DFT-PBEsol gives the (11-20) facet of TiNiSi4 (R-3m, rhombohedral) (film thickness 3.6 Å) a surface energy of 1.64 J/m².

DFT-HSE06 predicts that the (11-20) facet of lithium gallium diselenide (LiGaSe2) (R3m, rhombohedral) (film thickness 16.2 Å) has a calculated smallest direct gap of 1.595 eV. In the lab, bulk LiGaSe2 (Pna21) shows a band gap of 3.34 eV (single crystal, 298 K).

EAM (force field) gives Fe4Ni (C2/m) a shear modulus (Hill average) of 71.89 GPa and a Young's modulus (Hill average) of 190.5 GPa.

MACE-MPA-0+D3(BJ) (machine-learned potential) predicts that Rb2KNaS6 (Cm, monoclinic) has a volume of 27.2 Å³ per atom.

DFT-PBEsol predicts that AuCuSb (Pmm2, orthorhombic) has a formation energy of 0.03 eV per atom.

DFT (LDA) gives germanium (Ge) (remark: doubtful) a highest zone-centre vibration of the computed cell of 267.7 cm⁻¹.

DFT-r2SCAN gives substitutional Bi on the Si site (next to 4 Mo, 2 Si and 4 W) in W2Mo3Si3 (Ibam, orthorhombic) (Bi doping level: 8.33%) a lattice constant a of 9.738 Å, a lattice constant b of 9.722 Å, a lattice constant c of 4.962 Å, a mean distance from the doped site to its 10 nearest neighbours of 2.716 Å and a change in volume per atom of 3.190 %.

DFT-PBE gives Te2Se (P1) a volume of 32.2 Å³ per atom.

DFT-r2SCAN gives La3ZnO4 (P-43m, cubic) a density of 5.037 g/cm³, a mean distance to the nearest neighbour of 2.404 Å, a lattice constant a of 5.646 Å, a mean distance from Zn to its 4 nearest neighbours of 2.893 Å and a mean distance from La to its 4 nearest neighbours of 2.334 Å.

DFT-r2SCAN predicts that Si2CGe (P3m1, trigonal) has a density of states within about 0.2 eV of the Fermi level of 0.125 states/eV per atom.

DFT (LDA) predicts that InAlO3 (R3) (remark: doubtful: it includes the strain energy of another functional's geometry) has a formation energy of -2.51 eV per atom.

PET-OMAD-S (machine-learned potential) predicts that CuSnP2 (I-42d, tetragonal) (remark: without LO-TO splitting) has a highest zone-center phonon of 336 cm⁻¹.